Computed values

DFT-r2SCAN run on Al₃F₁₉Sr₅ (No. 87), (001) face finished: ionization potential = 8.2 eV
DFT-r2SCAN run on GaInS₄Zn (No. 82), (100) face finished: ionization potential = 6.5 eV
r²SCAN+D4 run on Zr3N4 (Pnma), (100) surface finished: ionization potential = 5.7 eV
r²SCAN+rVV10 run on Rb3GeTe3 (C2/c), (010) surface finished: ionization potential = 3.4 eV
DFT-r2SCAN run on FeO₄Rb₂ (No. 62), (001) face finished: ionization potential = 4.5 eV
DFT-r2SCAN run on Ba₂O₅Sc₂ (No. 55), (010) face finished: ionization potential = 4.6 eV
DFT-r2SCAN run on ordered Hf₀.₈₇₅Zr₀.₁₂₅O₂ (No. 2), (113̄) face finished: ionization potential = 6.8 eV
DFT-r2SCAN run on Ba3Sb2O6 (P-1), (001) surface finished: ionization potential = 4.4 eV
DFT-r2SCAN run on GaLuO₄Zn (No. 12), (100) face finished: ionization potential = 6.8 eV
DFT-r2SCAN run on CdGa2GeN4 (I-42m), (102) surface finished: ionization potential = 5.5 eV
r²SCAN+rVV10 run on Cu₂HfSe₅Sr₂ (No. 12), (101̄) face finished: ionization potential = 4.8 eV
r²SCAN+U+rVV10 run on La4SnO8 (C2/m), (110) surface finished: ionization potential = 4.2 eV
r²SCAN+rVV10 run on Se₃SrZr (No. 62), (101) face finished: ionization potential = 5.6 eV
r²SCAN+rVV10 run on Ba₄KOSb₃ (No. 140), (100) face finished: ionization potential = 2.6 eV
r²SCAN+rVV10 run on O₃PbRb₂ (No. 36), (110) face finished: ionization potential = 3.5 eV
r²SCAN+rVV10 run on ordered ZnSe₀.₂S₀.₈ (No. 160), (112̄0) face finished: ionization potential = 6.2 eV
r²SCAN+rVV10 run on Li2PdBr4 (C2/m), (20-1) surface finished: ionization potential = 6.2 eV
DFT-r2SCAN run on AlGa₂₆N₂₇ (No. 225), (100) face finished: ionization potential = 4.8 eV
DFT-r2SCAN run on ordered Cs₀.₂₅Na₀.₇₅Li₃GeO₄ (No. 87), (001) face finished: ionization potential = 5.2 eV
r²SCAN+rVV10 run on β-GaS, (0001) face finished: ionization potential = 6.2 eV [expt.: GaS (P63/mmc): ionisation energy = 6.5 eV]
r²SCAN+rVV10 run on Ga₂Hg₅Se₈ (No. 119), (001) face finished: ionization potential = 5.6 eV
DFT-r2SCAN run on O₉PrTa₃ (No. 11), (102̄) face (remark: 4f levels left out) finished: ionization potential = 6.9 eV